DFT results

When PbHfS3 in Pnma, No. 62 (at a temperature of 300 K) is calculated with r2SCAN+rVV10, the lattice thermal conductivity within one 100 nm grain (a) is 0.54 W/(m K), the lattice thermal conductivity within one 100 nm grain (b) is 2.4 W/(m K) and the lattice thermal conductivity within one 100 nm grain (c) is 0.49 W/(m K).
We ran r2SCAN meta-GGA on La2YSbO7 in Imma, No. 74 and found that its strongest infrared line is 347 cm-1, its strongest infrared line's intensity is 1445 km/mol, its total infrared intensity is 9569 km/mol and its highest polar longitudinal frequency is 700 cm-1.